{"compound": "monoclinic LaY5As6", "space_group": "C2/m", "method": "PBEsol", "atomic volume [Å3/atom]": 24.5}
{"compound": "triclinic Co4Se4Br3Cl", "space_group": "P1", "method": "r2SCAN+rVV10", "mean nearest-neighbour (NN) distance of chlorine for a coordination number of 3 [Å]": 2.378}